Calculated properties

When N at an interstitial site adjacent to a Si vacancy (N_i–V_Si) in OsSi [Pm-3m] is calculated with RPBE (remark: not checked against measurements), the formation energy above that of the most favorable N site, at the Os-rich extreme where the formation energy of a native defect falls to zero is 0.00 eV, the formation energy above that of the most favorable N site, at the Si-rich extreme where the formation energy of a native defect falls to zero is 1.94 eV and the formation energy above that of the most favorable N site, for chemical potentials at the middle of their allowed range is 0.06 eV.